First-principles data

BeSe (F-43m), in shear on (111) along [11-2], other stresses relaxed
functional: r²SCAN
distance between the Be-Se neighbours that the load stretches most (at 0% shear strain): 2.238 Å
distance between the Be-Se neighbours that the load stretches most (at 1.4% shear strain): 2.238 Å
distance between the Be-Se neighbours that the load stretches most (at 3.5% shear strain): 2.239 Å
distance between the Be-Se neighbours that the load stretches most (at 7% shear strain): 2.243 Å
distance between the Be-Se neighbours that the load stretches most (at 10.5% shear strain): 2.250 Å
distance between the Be-Se neighbours that the load stretches most (at 14% shear strain): 2.258 Å